{"formula": "palladium monosilicide (PdSi)", "sg": "Pnma", "case": "freestanding 1.68-nm-thick (100)-oriented thin film, 24 atomic layers thick, terminated on each side by Si 0.97 Å above the next Pd plane before relaxation, current in the [010] direction at 300 K", "xc": "RPBE on rescaled r2SCAN geometries", "remark": "not checked against measurements", "ballistic electrical conductance per unit width with a rigid -0.2 eV shift of the Fermi level [G₀/nm]": 9.05, "ballistic electrical conductance per unit width with a rigid -0.1 eV shift of the Fermi level [G₀/nm]": 8.71, "ballistic electrical conductance per unit width with a rigid +0.1 eV shift of the Fermi level [G₀/nm]": 8.25, "ballistic electrical conductance per unit width with a rigid +0.2 eV shift of the Fermi level [G₀/nm]": 8.36}
{"formula": "hexagonal La2O3", "sg": "P-3m1", "case": "Ba on La's site, with the pure elements as reservoirs", "xc": "rev-vdW-DF2 with HSE06 band edges", "remark": "not checked against measurements", "defect formation energy E^f for a mid-gap Fermi level [eV]": 2.24, "q minimizing the formation energy E_f(q) at EF = Eg/2 above the VBM [e]": -1}
{"formula": "low quartz (silicon(IV) oxide)", "case": "(Zr_Si + Mg_Si) complex, charge -2, atom: Zr with 4 O at 1.84 to 2.00 Å, part of the defect", "xc": "r2SCAN", "net Bader charge on Zr in the ground state [e]": 2.55}
{"formula": "O2* dissociation to 2 O* on Ru(0001) + 3.1 Me-amd/nm²", "case": "1.59 nm² cell, Me-amd: N,N'-dimethylacetamidinate", "xc": "r2SCAN+rVV10//rev-vdW-DF2", "remark": "not checked against measurements", "ΔrE for separately adsorbed species [eV]": -3.69}
{"formula": "clean monoclinic HfO2(001) surface", "case": "surface O atom (bonded to 2 Hf, and to Al of the adsorbate; 0.1 Å below the adsorbate-free surface's top heavy atom; one of 2 alike) beside intact adsorbed AlCl3, coverage 0.95 × 10¹⁴ cm⁻²", "xc": "r2SCAN+rVV10", "remark": "the surface is metastable, as it has a lower form; at best metastable, as a reacted form is lower", "O-Hf bond length (min) [angstrom]": 2.10, "length of the longest oxygen–hafnium bond [angstrom]": 2.40, "interatomic distance of the O-Al bond (substrate to adsorbate) [angstrom]": 1.83}
{"formula": "N2 interstitial in amorphous In-Ga oxide with a cation ratio of In:Ga = 1:5", "case": "averaged over sites bordering voids", "xc": "HSE06 (relaxed in HSE06) + transition-state theory with r2SCAN prefactors", "remark": "a learned potential made the glass; not checked against measurements; a lower hop is often missed; one hop doesn't show how mobile it is", "lg of the lowest-barrier N2 hop rate in s⁻¹ at 100 °C and charge 0": -14.9, "lg of the lowest-barrier N2 hop rate in s⁻¹ at 250 °C and charge 0": -7.2, "lg of the lowest-barrier N2 hop rate in s⁻¹ at 400 °C and charge 0": -2.9}
{"formula": "amorphous indium zinc oxide with an atomic In:Zn ratio of 5:1", "case": "In atom (bonded to 4 O and 1 H; to 5 O without the defect; 2.18 Å from the defect) at an O vacancy holding two H (charge +2; as one H on metal and a hydroxyl; the missing O was bonded to 2 In and 1 Zn; nearest metals Zn at 1.8 Å, In at 2.2 Å, In at 2.5 Å, In at 3.4 Å and In at 3.4 Å)", "xc": "LAK on r2SCAN geometries", "remark": "such values missed their lab check, which had only other elements; a learned potential made the glass", "C_Q (e²qQ/h) of ¹¹⁵In [MHz]": -249}
{"formula": "O2/TiC(100), clean surface", "case": "coverage 0.82 × 10¹⁴ cm⁻², molecular state", "xc": "RPBE", "remark": "at best metastable, as a reacted form is lower in r2SCAN+rVV10", "shortest O-Ti bond length between adsorbate and surface [angstrom]": 1.98}